Calculated properties

H transfer from adsorbed SiH₃CH₂CHCH₂ to the Ni/Si-terminated NiSi(010) surface (unit cell with b < a < c) to give SiH₂CH₂CHCH₂* and H* by optB88-vdW//rev-vdW-DF2 (remark: not checked against measurements) → reaction energy (each species adsorbed separately) -0.37 eV
the reaction N2O* → NO* + N* on Rh(111) precovered with 9.9 O per nm², 1.01 nm² cell by RPBE//rev-vdW-DF2 (remark: not checked against measurements; the layer rearranges into a higher form than its reference, and a lower one may exist; the search may have missed a lower arrangement of the layer) → reaction energy (each species adsorbed separately) 1.02 eV